DFT results

| crystal | system | method | remark | ¹⁷O QCC (C_Q) [MHz] |
|---|---|---|---|---|
| InGaZnO4 (amorphous) | O atom (bonded to 2 In and 1 Ga; 3.30 Å from the defect) at an O vacancy (charge 0; the missing O was bonded to 3 In and 1 Ga; nearest metals In at 1.7 Å, In at 2.2 Å, Ga at 2.2 Å, In at 2.3 Å and Ga at 3.5 Å) | HSE06 on r2SCAN geometries | such values missed their lab check; a learned potential made the glass; it may ionize in a larger cell | 5.00 |